## N$_4$TaTi$_4$ in I4/m, #87, Hf at the Ti position (HfTi), site fraction 1/16
DFT (r2SCAN) results
lattice constant a: 6.705 Å
lattice constant c: 4.305 Å
mean distance from the doped site to its 5 nearest neighbours: 2.176 Å
change in volume per atom: 1.203 %